Simulation summary

wulfenite (lead(II) molybdate), (001) facet, 6.2 Å film by r2SCAN+rVV10 → ionization potential (IP) 7.35 eV
orthorhombic magnesium silicon nitride (No. 33), Sb atom occupying a Si lattice site, 25% Sb by r²SCAN → unit-cell parameter a 5.506 Å, lattice constant b 6.616 Å, unit-cell edge length c 5.064 Å, ⟨d_NN⟩ (dopant site, 4-fold coordination) 2.106 Å, relative change in mean atomic volume 8.992 %
Si2GeC (No. 115) by RPBE → DOS near E_F (about ±0.4 eV) 0.190 states/eV per atom
SnGeSi14 (Cm) by PBE (remark: doubtful: it includes the strain energy of another functional's geometry) → formation enthalpy 0.07 eV atom⁻¹